hydroxylated monoclinic HfO2(-111), with 2.3 terminal OH and 2.3 bridging OH per nm², ordered monolayer of the silanetriol C4H12O3Si (O-H* + R-Si(OH)3 → O-Si(OH)2R* + H2O, R = butyl), 4.58 molecules per nm², 2 per cell / rev-vdW-DF2 (remark: this kind of calculation missed its lab check; the silanes aren't cross-linked) / monolayer thickness (from the uncoated surface's top atom to the molecules', not counting H): 6.1 Å
clean Ta(110), ordered monolayer of the thiol C11H24S (R-SH → RS* + ½ H2, R = undecyl), 5.21 molecules per square nanometre, with 2 in the computational cell / rev-vdW-DF2 (remark: this kind of calculation missed its lab check) / monolayer thickness (from the uncoated surface's top atom to the molecules', not counting H): 14.6 Å
clean GaN(10-10) surface, ordered monolayer of the thiol C10H5F17S (R-SH → RS* + H*, R = 1H,1H,2H,2H-perfluorodecyl, H* on a surface anion), 3.04 molecules per square nanometre, with 1 in the computational cell / rev-vdW-DF2 (remark: this kind of calculation missed its lab check) / monolayer thickness (from the uncoated surface's top atom to the molecules', not counting H): 12.6 Å
clean NiAl(110) surface, ordered monolayer of the alcohol C8H18O (R-OH → RO* + ½ H2, R = octyl), 4.33 molecules per square nanometre, with 1 in the computational cell / rev-vdW-DF2 (remark: this kind of calculation missed its lab check) / monolayer thickness (from the uncoated surface's top atom to the molecules', not counting H): 9.2 Å